DFT results

Within rVV10, TiSn₂Se₆ in C2/m, monoclinic (under biaxial strain of -3% in the (001) plane) is found to have a lowest optical-branch frequency at the BZ center (negative for an imaginary mode) of 32.50 cm^-1.
SrPt5 in P6/mmm (+2.4% biaxial strain in the (10-10) plane) was studied in DFT-LDA, where its electronic density of states near the Fermi level (within about 0.2 eV) equals 0.660 states/eV per atom.
Within PET-OMat-S (machine-learned potential), CaScB4 in P6/mmm is found to have a lowest optical-branch frequency at the BZ center (negative for an imaginary mode) of 197.0 cm^-1.
calcite CaCO₃ was studied in GW (G0W0@HSE06), where its theoretical bandgap equals 8.71 eV.
RbCaAuS2 in Cmme was studied in WC, where its theoretical minimum direct band gap equals 2.441 eV.
W₂MoS₆ in Cm, monoclinic (+2.4% equibiaxial strain in (001), other strain components zero) was studied in r2SCAN+D3(BJ), where its theoretical bandgap equals 0.97 eV.
Within PBEsol+DMFT, FeCr₂S₄ in C2/m, monoclinic (at 6 gigapascals) is found to have a max. long-lived d moment (PM state) of 0.617 Bohr magnetons, a largest instantaneous d-shell magnetic moment of 2.043 Bohr magnetons and a mass enhancement m*/m of 1.624.
Within HSE06 hybrid DFT, 2H-CuAlO2 in P63/mmc (+1.6% biaxial strain in the (10-10) plane, other dimensions held) is found to have a theoretical minimum direct band gap of 3.967 eV, an energy difference ΔE with respect to the unstrained lattice of 8.099 meV per atom and an average in-plane stress (tensile positive) of 7.817 GPa.
Within PBEsol+DMFT, BaTiMnSb2O in Pmmm is found to have a max. long-lived d moment (PM state) of 3.830 Bohr magnetons and a largest instantaneous d-shell magnetic moment of 3.947 Bohr magnetons.
Within DFT-LDA, CuZnAs in P6₃mc, hexagonal is found to have an electronic density of states near the Fermi level (within about 0.2 eV) of 0.107 states/eV per atom.
Within MACE-MPA-0 (machine-learned potential), In2Ga3P3Te3 in Pmm2 is found to have a maximum phonon frequency at Γ (simulation cell) of 331.2 cm^-1.
LaIn₂ in Fd3̄m, cubic was studied in DFT (PBEsol), where its electronic density of states near the Fermi level (within about 0.2 eV) equals 0.618 states/eV per atom, its orientationally averaged unscreened plasma frequency equals 3.058 eV and its orientationally averaged ρλ figure of merit equals 20.24 10⁻¹⁶ Ω m².
Zr₆IrPd in I4/mmm, tetragonal was studied in DFT (PBEsol), where its C33 equals 152.0 GPa, its C44 equals 73.62 GPa, its polycrystalline Poisson's ratio ν (Hill average) equals 0.320, its longitudinal wave velocity of the polycrystalline aggregate equals 4.722 km/s, its transverse wave speed cT in a polycrystalline solid equals 2.429 km/s and its Debye temperature from elastic constants equals 299.4 K.
CdSnSe₂ in C2/m, monoclinic was studied in HSE06 hybrid DFT, where its theoretical bandgap equals 0.00 eV.
Within BLYP, LaRhSi in P4/nmm, tetragonal is found to have a volume of 22.9 Å³/atom.
Within HSE03+SOC, Li₂HgBr₂I₂ in P1, triclinic is found to have a theoretical minimum direct band gap of 2.838 eV and an orientationally averaged effective hole mass (harmonic average) of 0.907 m₀.
BaNbSbO₆ in Cm, monoclinic was studied in DFT (PBEsol), where its lowest optical-branch frequency at the BZ center (negative for an imaginary mode) equals 83.16 cm^-1, its average high-frequency dielectric constant equals 4.030 and its long-wavelength refractive index n∞ averaged over polarisation directions equals 2.007.
Within WC, YCoH₆ in R3̄m, rhombohedral is found to have a me* of 0.69 m₀.
Within DFT-LDA, Ba₃SiSe₄O in R3m, rhombohedral is found to have an enthalpy of formation of -1.96 eV atom⁻¹.
Within r2SCAN meta-GGA, Ti₃TaNb₂W₃Al₃ in Imm2, orthorhombic is found to have a volume of 16.4 Å³/atom.
ScNb₂B₆ in P6/mmm, hexagonal was studied in r2SCAN meta-GGA, where its volumetric mass density equals 5.823 g cm⁻³, its average nearest-neighbour interatomic distance equals 2.010 Å, its lattice parameter a equals 5.375 Å, its length of lattice vector c equals 3.370 Å and its mean distance between the scandium site and the 12 closest atoms equals 2.462 Å.
La₃LuO₆ in P3m1, trigonal (at 5 gigapascals) was studied in r2SCAN+SOC, where its theoretical bandgap equals 4.21 eV.
Rb₃ZnF₆ in P1̄, triclinic (constrained to the K₃ZnF₆ lattice) was studied in PET-MAD-S 1.6 (machine-learned potential) (remark: without LO-TO splitting), where its highest Γ-point phonon frequency equals 545 cm^-1.
Within HSE06 hybrid DFT, Mg3Mn3Se4Te2 in P3m1 (+1% biaxial strain in the (0001) plane) (remark: not the ground state) is found to have a volume of 28.8 Å³/atom.
Ba₂LiAuAs₂ in P6̄m2, hexagonal (under biaxial strain of -2% in the (101̄0) plane) was studied in DFT (PBEsol), where its lowest optical-branch frequency at the BZ center (negative for an imaginary mode) equals 58.86 cm^-1.
In₃S₂ in R3̄m, rhombohedral (constrained to the Sc₃S₂ lattice) was studied in r2SCAN meta-GGA, where its average nearest-neighbour interatomic distance equals 2.645 Å and its d_avg (In site to first-shell neighbours) equals 2.672 Å.
AgMgCuSe₂ in P2/c, monoclinic was studied in MACE-MPA-0 (machine-learned potential) (remark: without LO-TO splitting), where its highest Γ-point phonon frequency equals 284 cm^-1.
Within HSE06 hybrid DFT, ScTiRh in P6̄2m, hexagonal is found to have an electronic density of states near the Fermi level (within about 0.2 eV) of 0.855 states/eV per atom.
Rb2CdF4 in I4/mmm was studied in DFT (PBEsol), where its C13 equals 25.93 GPa, its C33 equals 73.86 GPa, its C44 equals 12.57 GPa, its polycrystalline Poisson's ratio ν (Hill average) equals 0.322, its longitudinal wave velocity of the polycrystalline aggregate equals 3.772 km/s and its transverse wave speed cT in a polycrystalline solid equals 1.932 km/s.
Within vdW-DF2, Mo₂AlRh in Pmm2, orthorhombic (remark: doubtful: it includes the strain energy of another functional's geometry) is found to have an enthalpy of formation of -0.09 eV atom⁻¹.
Within BLYP, Cd₃Hg₂Se₅ in I4̄m2, tetragonal is found to have a volume of 32.4 Å³/atom.
Within DFT (PBEsol), Cd₂I₃Cl₃ in C2, monoclinic (under biaxial strain of +1% in the (001) plane) is found to have a lowest optical-branch frequency at the BZ center (negative for an imaginary mode) of 21.27 cm^-1, an average high-frequency dielectric constant of 3.308 and a long-wavelength refractive index n∞ averaged over polarisation directions of 1.819.